DFT results

r2SCAN+rVV10 gives AsTeBr (space group F$\bar{4}$3m, cubic) a density of 5.28 g/cm³, an energy above competing phases of 41 meV/atom and a cohesive energy of 2.56 eV/atom. r2SCAN+U predicts that ZnCrF$_4$ (space group P2$_1$/c, monoclinic) has a density of 4.41 g/cm³ and an energy above competing phases of 40 meV/atom. r2SCAN meta-GGA gives GaTiN (space group P4/mmm, tetragonal) (spin polarisation off) a density of 5.52 g/cm³, a cohesive energy of 5.23 eV/atom and a states at Fermi level of 0.269 per eV per atom. r2SCAN meta-GGA predicts that V$_2$Pd$_3$ (space group Immm, orthorhombic) has a density of 9.62 g/cm³, an energy above competing phases of 15 meV/atom, a cohesive energy of 4.61 eV/atom and a states at Fermi level of 0.87 per eV per atom. r2SCAN meta-GGA predicts that Ru$_3$Pd (space group Pmmn, orthorhombic) has a density of 12.30 g/cm³, an energy above competing phases of 77 meV/atom, a cohesive energy of 5.67 eV/atom and a states at Fermi level of 0.84 per eV per atom. r2SCAN meta-GGA predicts that ReMn22B6 (space group Cm) has a density of 7.45 g/cm³, a cohesive energy of 4.13 eV/atom and a states at Fermi level of 0.489 per eV per atom. r2SCAN meta-GGA predicts that Bi$_2$ZnZrO$_6$ (space group P2$_1$, monoclinic) has a density of 8.30 g/cm³, an energy above competing phases of 84 meV/atom and a cohesive energy of 4.88 eV/atom. r2SCAN+rVV10 predicts that Sc$_4$Ir$_2$Zn$_3$Sn$_4$ (space group P$\bar{4}$3m, cubic) has a density of 7.92 g/cm³, an energy above competing phases of 122 meV/atom, a cohesive energy of 4.45 eV/atom and a states at Fermi level of 0.45 per eV per atom.